Simulation summary

InAl3P4 (P-43m), Na(In) center, atomically ordered alloy | r²SCAN | Q_Bader(Na), q = +1 0.79 e | Q_Bader(Na), q = 0 0.79 e | Q_Bader(Na), q = -1 0.79 e | Q_Bader(Na), q = -2 0.79 e